First-principles data

underdense amorphous InGaZnO4 of density 4.75 g/cm³, In atom (neighbours O at 2.02, 2.05, 2.09, 2.19 and 2.28 Å; nearest metal Ga at 2.93 Å; 3.17 Å from the defect) at interstitial H (charge +1; as a hydroxyl; nearest metals Zn at 2.4 Å, In at 2.5 Å, Zn at 2.8 Å, Zn at 2.9 Å and Ga at 3.2 Å)
functional: LAK ΔSCF on r²SCAN geometries
remark: not checked against measurements; a learned potential made the glass; includes a lasting rearrangement of the glass; without the cell's charged background, about 0.2 eV higher per unit of positive charge
core-level In 3d binding-energy shift (relative to its element's mean in the defect-free film): 0.03 eV